Calculated properties

formula & symmetry & case & functional & remark & result \\
\hline
RuRh3 & No. 194 & - & rSCAN & - & calculated band gap E_g 0.0 eV \\
Cs2PtCl2Br2 & Pmm2 & -3% biaxial strain in the (001) plane, other dimensions held & HISS & - & calculated smallest direct gap 4.080 eV; strain energy per atom 6.339 meV atom⁻¹; average in-plane stress (tensile positive) -0.916 GPa \\
In2GeTe & I-42d & - & HISS+SOC & - & calculated band gap E_g 0.6 eV \\
Zr5In3 & Cmmm & - & r²SCAN & - & ΔH_f -0.3 eV per atom \\
Zr8AgAuIn2 & No. 12 & +2% (001) biaxial strain & optB88-vdW & - & average DOS within approximately ±0.4 eV of the Fermi level 1.011 states/eV per atom \\
PbZn4S2Se3 & No. 160 & - & LDA & - & m_e* 0.90 m0 \\
CaHg2Zn2Se5 & No. 119 & - & PET-OMAD-S (machine-learned potential) & without LO-TO splitting & top zone-centre optical mode 265 1/cm \\
Na2ScO6Br & No. 148 & - & MS2 & - & volume 11 A^3/atom \\
Sc2AsPS8 & P1 & - & MACE-MPA-0+D3(BJ) (machine-learned potential) & - & ΔH_f -1.0 eV per atom \\
SnSTe & No. 24 & under uniaxial strain of -3% in the [100] direction, other dimensions fixed & SevenNet-l3i5+D3(BJ) (machine-learned potential) & doubtful: it relaxed to a cell whose proportions differ from the given one's by over 8% & strain energy per atom 2.808 meV atom⁻¹; uniaxial stress (+ tensile, − compressive) -0.890 GPa \\
K3ZnF6 & P-1 & - & GGA-PBEsol & - & Voigt–Reuss–Hill shear modulus 6.98 GPa; isotropic Young's modulus in the Voigt–Reuss–Hill (VRH) scheme 19.64 GPa; Poisson's ratio (Hill) 0.407; polycrystalline longitudinal elastic wave velocity v_l 3.837 km s⁻¹; S-wave velocity of the polycrystalline material 1.522 km s⁻¹; Debye temperature (elastic) 202.3 K \\
SrRuCoAs2 & I-4m2 & - & GGA-PBEsol & without LO-TO splitting & top zone-centre optical mode 304 1/cm \\
Al5AsSb4 & No. 160 & under an applied pressure of 1.5 GPa & HSEsol & - & calculated band gap E_g 1.2 eV \\
HfReSi & No. 189 & - & GGA-PBEsol & - & average DOS within approximately ±0.2 eV of the Fermi level 0.261 states/eV per atom \\
Sr2MgTe3 & No. 164 & - & r²SCAN & - & m_e* 0.38 m0 \\
Mg3Cd2ZnS6 & No. 115 & - & GGA-PBEsol & - & elastic stiffness c13 54.28 GPa; elastic stiffness c33 76.24 GPa; elastic stiffness c44 27.72 GPa; Poisson's ratio (Hill) 0.357; polycrystalline longitudinal elastic wave velocity v_l 5.084 km s⁻¹; S-wave velocity of the polycrystalline material 2.395 km s⁻¹ \\
K4SeSO6 & No. 156 & (0001) biaxial strain, ε_∥ = -3%, ε_⊥ = 0 & r²SCAN & - & lowest optical phonon frequency at Γ (imaginary shown as negative) -66.60 1/cm; ⟨ε_∞⟩ 2.528; direction-averaged n(0) 1.590; birefringence (n_e − n_o) -0.043 \\
Mg4HgS2Se3 & No. 160 & - & r2SCAN+rVV10 & - & m_e* 0.18 m0 \\
Pt5Cd & No. 12 & at the lattice parameters of Pt5Zn & MACE-MPA-0 (machine-learned potential) & without LO-TO splitting & top zone-centre optical mode 215 1/cm \\
GdAg2Si2 & No. 139 & - & PBEsol+SOC & - & average DOS within approximately ±0.4 eV of the Fermi level 0.574 states/eV per atom; largest atomic spin magnetic moment 6.727 μ_B; maximum absolute m_orb over all atomic sites 0.087 μ_B \\
ZrPtSe2Te2 & No. 8 & - & HSE06+D3(BJ) & - & calculated band gap E_g 0.0 eV \\
Zr2AlSi2 & No. 71 & - & r²SCAN & - & average DOS within approximately ±0.2 eV of the Fermi level 0.420 states/eV per atom; direction-averaged Drude plasma frequency 4.267 eV; (ρλ)_avg over directions 16.06 10⁻¹⁶ Ω m² \\
CrNi & No. 123 & - & SOGGA11 & - & volume 12 A^3/atom \\
TaV2N & No. 12 & - & r2SCAN+rVV10 & - & calculated band gap E_g 0.0 eV \\